Simulation summary

1. BaIrNiZn (R3m): DFT-r2SCAN mean density of states in a window of roughly ±0.2 eV centred on E<sub>F</sub> 0.527 states/eV per atom, mean Fermi speed 3.923 10⁵ m/s, intraband plasma frequency ω<sub>p</sub> (isotropic average) 3.325 eV, ω<sub>p</sub> (basal plane) 3.792 eV, c-axis unscreened plasma energy 2.096 eV, (ρλ)_avg over directions 18.49 10⁻¹⁶ Ω m²
2. Pb<sub>2</sub>Si (Imma): DFT (LDA) mean density of states in a window of roughly ±0.2 eV centred on E<sub>F</sub> 0.508 states/eV per atom
3. Zr<sub>2</sub>AuGa (I4/mmm): DFT-HSE06 mean density of states in a window of roughly ±0.2 eV centred on E<sub>F</sub> 0.689 states/eV per atom, mean Fermi speed 4.750 10⁵ m/s
4. Hf<sub>2</sub>TiCN<sub>2</sub> (I4/mmm): LAK mean density of states in a window of roughly ±0.2 eV centred on E<sub>F</sub> 0.258 states/eV per atom
5. CaAg<sub>2</sub> (Imma), (010) biaxial strain, ε<sub>∥</sub> = +3%, ε<sub>⊥</sub> = 0: DFT-PBEsol mean density of states in a window of roughly ±0.2 eV centred on E<sub>F</sub> 0.376 states/eV per atom, strain-induced change in total energy 18.72 meV atom⁻¹, mean biaxial stress (tension positive) 4.121 GPa
6. Y<sub>4</sub>Au<sub>3</sub>Li (P4/mmm), +2.4% (001) biaxial strain: DFT-HSE06 mean density of states in a window of roughly ±0.2 eV centred on E<sub>F</sub> 0.505 states/eV per atom, strain-induced change in total energy 11.71 meV atom⁻¹, mean biaxial stress (tension positive) 2.929 GPa
7. Nb<sub>2</sub>C (P-3m1), +2.4% (10-10) biaxial strain: MS-B86bl mean density of states in a window of roughly ±0.2 eV centred on E<sub>F</sub> 0.390 states/eV per atom, mean Fermi speed 3.915 10⁵ m/s, strain-induced change in total energy 16.19 meV atom⁻¹, mean biaxial stress (tension positive) 8.090 GPa
8. Sc<sub>4</sub>Au<sub>3</sub>Tl (R-3m), under 3 GPa pressure: r2SCAN+D3(BJ)-ATM mean density of states in a window of roughly ±0.2 eV centred on E<sub>F</sub> 0.685 states/eV per atom
9. CaNiZn (Imma): r2SCAN+rVV10 mean density of states in a window of roughly ±0.2 eV centred on E<sub>F</sub> 0.596 states/eV per atom
10. SrRhGa (P4/nmm), +1.5% (001) biaxial strain: DFT-HSE06 mean density of states in a window of roughly ±0.2 eV centred on E<sub>F</sub> 0.146 states/eV per atom, strain-induced change in total energy 4.591 meV atom⁻¹, mean biaxial stress (tension positive) 2.097 GPa
11. NaLaYAg (P4mm): WC mean density of states in a window of roughly ±0.2 eV centred on E<sub>F</sub> 0.978 states/eV per atom
12. TiRh2Ga (I4/mmm): WC mean density of states in a window of roughly ±0.2 eV centred on E<sub>F</sub> 0.315 states/eV per atom, mean Fermi speed 5.583 10⁵ m/s
13. B2 MnPd (Pm-3m), -1% biaxial strain in the (110) plane: DFT-PBEsol (remark: not the ground state) mean density of states in a window of roughly ±0.2 eV centred on E<sub>F</sub> 0.586 states/eV per atom, spin polarization near the Fermi level -55.50 %, largest on-site spin moment 3.929 μ_B, strain-induced change in total energy 2.227 meV atom⁻¹, mean biaxial stress (tension positive) -2.528 GPa; vs observed: unstrained MnPd (P4/mmm): ordered moment 4.4 μB (for Mn, neutron diffraction)
14. AuAg (Pmmn): r2SCAN-L mean density of states in a window of roughly ±0.2 eV centred on E<sub>F</sub> 0.315 states/eV per atom
15. Sc<sub>2</sub>NiSb (Amm2), lattice parameters set to Sc<sub>2</sub>NiAs values: DFT (LDA) mean density of states in a window of roughly ±0.2 eV centred on E<sub>F</sub> 0.623 states/eV per atom, mean Fermi speed 2.877 10⁵ m/s
16. InGeTe<sub>2</sub> (R-3m), (0001) biaxial strain, ε<sub>∥</sub> = +3%, ε<sub>⊥</sub> = 0: DFT (LDA) mean density of states in a window of roughly ±0.2 eV centred on E<sub>F</sub> 0.466 states/eV per atom, mean Fermi speed 7.021 10⁵ m/s
17. NbTaS<sub>3</sub>Te (P3m1), lattice parameters set to NbVS<sub>3</sub>Te values: DFT (LDA) mean density of states in a window of roughly ±0.2 eV centred on E<sub>F</sub> 0.982 states/eV per atom
18. Sc<sub>3</sub>C (P6<sub>3</sub>/mcm), lattice parameters set to Sc<sub>3</sub>O values: HSE12 mean density of states in a window of roughly ±0.2 eV centred on E<sub>F</sub> 0.764 states/eV per atom
19. Sr2Cu2SiGe (P-6m2): PBEsol+SOC mean density of states in a window of roughly ±0.2 eV centred on E<sub>F</sub> 0.747 states/eV per atom
20. Ti<sub>2</sub>SiN (R3m): DFT-r2SCAN mean density of states in a window of roughly ±0.2 eV centred on E<sub>F</sub> 0.289 states/eV per atom, mean Fermi speed 5.824 10⁵ m/s, intraband plasma frequency ω<sub>p</sub> (isotropic average) 4.812 eV, ω<sub>p</sub> (basal plane) 5.728 eV, c-axis unscreened plasma energy 1.963 eV, (ρλ)_avg over directions 14.21 10⁻¹⁶ Ω m²
21. Cu3Au-type Mn<sub>3</sub>Pt, -1.2% uniaxial strain parallel to [110]: DFT-HSE06 mean density of states in a window of roughly ±0.2 eV centred on E<sub>F</sub> 0.415 states/eV per atom, spin polarization near the Fermi level -35.72 %, largest on-site spin moment 4.359 μ_B, strain-induced change in total energy 0.616 meV atom⁻¹, longitudinal stress in uniaxial tension (+) or compression (−) -1.052 GPa; vs observed: unstrained Mn3Pt (Cu3Au type, Pm-3m): ordered moment 3 μB (for Mn, 77 K, atomically ordered)
22. BaCo<sub>2</sub>Si<sub>2</sub> (I4/mmm): DFT-HSE06 mean density of states in a window of roughly ±0.2 eV centred on E<sub>F</sub> 0.194 states/eV per atom, Voigt–Reuss–Hill shear modulus 60.37 GPa, polycrystalline Young's modulus (Hill) 143.8 GPa, elastic stiffness coefficient c<sub>11</sub> 203.7 GPa, elastic stiffness coefficient c<sub>12</sub> 36.61 GPa, elastic stiffness coefficient c<sub>13</sub> 43.65 GPa
23. Ga<sub>4</sub>BP<sub>4</sub>Sb (R3m): DFT-HSE06 mean density of states in a window of roughly ±0.2 eV centred on E<sub>F</sub> 0.038 states/eV per atom
24. Ru<sub>2</sub>CoAl<sub>3</sub> (P4/mmm): OFR2 mean density of states in a window of roughly ±0.2 eV centred on E<sub>F</sub> 0.655 states/eV per atom
25. BaOsO3 (Pm-3m), at 16 GPa: DFT (LDA) mean density of states in a window of roughly ±0.2 eV centred on E<sub>F</sub> 0.738 states/eV per atom
26. AlZr<sub>3</sub> (P-6m2): MS-PBEl mean density of states in a window of roughly ±0.2 eV centred on E<sub>F</sub> 1.072 states/eV per atom, mean Fermi speed 2.936 10⁵ m/s
27. B2 CoGa: AM05 mean density of states in a window of roughly ±0.2 eV centred on E<sub>F</sub> 0.721 states/eV per atom, mean Fermi speed 2.656 10⁵ m/s
28. Y<sub>5</sub>Co<sub>4</sub>Cu (P4/mmm), lattice parameters set to Sc<sub>5</sub>Co<sub>4</sub>Cu values: DFT-HSE06 (remark: doubtful) mean density of states in a window of roughly ±0.2 eV centred on E<sub>F</sub> 0.397 states/eV per atom
29. Sn3CSi2 (Imm2): optB88-vdW mean density of states in a window of roughly ±0.2 eV centred on E<sub>F</sub> 0.279 states/eV per atom
30. MgIrCuGa (F-43m): HSE12s mean density of states in a window of roughly ±0.2 eV centred on E<sub>F</sub> 0.303 states/eV per atom, mean Fermi speed 9.769 10⁵ m/s, Voigt–Reuss–Hill shear modulus 40.34 GPa, polycrystalline Young's modulus (Hill) 110.6 GPa, elastic stiffness coefficient c<sub>11</sub> 158.8 GPa, elastic stiffness coefficient c<sub>12</sub> 135.2 GPa
31. Ag<sub>3</sub>CuAu<sub>2</sub>Sn<sub>2</sub> (Amm2), lattice parameters set to Ag<sub>3</sub>CuNi<sub>2</sub>Sn<sub>2</sub> values: MS-PBEl mean density of states in a window of roughly ±0.2 eV centred on E<sub>F</sub> 0.245 states/eV per atom
32. D022 VNi<sub>3</sub>, +1.6% uniaxial strain parallel to [001]: BLYP mean density of states in a window of roughly ±0.2 eV centred on E<sub>F</sub> 0.783 states/eV per atom, mean Fermi speed 2.520 10⁵ m/s, strain-induced change in total energy 1.748 meV atom⁻¹, longitudinal stress in uniaxial tension (+) or compression (−) 2.770 GPa